Calculations on the band of the antisymmetric Al-O stretch of OH bonded to Al (mixed with the bend of OH bonded to Si; one mode per cell) at the reacting site before the step Al-O-H* + Hf(NMe2)4 → Al-O-Hf(NMe2)3* + HNMe2 (earlier: AlMe3 monomer binds at O-H and loses Me as CH4, then H2O replaces the grafted group's Me with OH, releasing CH4 (twice)) on hydroxylated α-cristobalite SiO₂(101) (single silanols, 4.9 OH/nm²) (A_cell = 1.6 nm²) with GGA-PBEsol (remark: such values missed their lab check in r2SCAN+rVV10) yield a vibrational frequency in the harmonic approximation of 852 cm^-1.